Q: What does vdW-DF-cx give for MgZn3Te4 (P3m1)?
A: The formation energy per atom is -0.41 eV/atom.